DFT results

| Compound | System | Method | Remark | Et − EV (0/-1, ML WSe2) [eV] |
|---|---|---|---|---|
| Se vacancy near the interface of a-Al2O3 on single-layer WSe2 | 1.6 Å into monolayer WSe2 from interface 1, site bonded to 3 W | r2SCAN+rVV10 | one site in one model; includes a wider rearrangement of the stack; the same calculation in HSE06 missed its lab check | 1.07 |